DFT results

crystal  system  theory  remark  ionization potential [eV]
WSSe  two-dimensional crystal  DFT-PBE  doubtful  5.06